[rev-vdW-DF2] subsurface oxygen occupying an interstitial position in Ru(0001), O coverage of 1.7 atoms/nm², most favorable site at most 2.15 Å beneath the surface (remark: this method missed its lab check on pure metals): reaction energy for H2O(g) → O(absorbed) + H2(g) (negative if exothermic) = 2.94 eV, E − E(O on surface) = 3.60 eV